DFT results

compound  symmetry  system  functional  net spin moment of the cell [μB]  largest spin moment on one atom [μB]
MgCN2  R-3m  Ni substituting for Mg, 1 in 16  PBEsol  2  1.433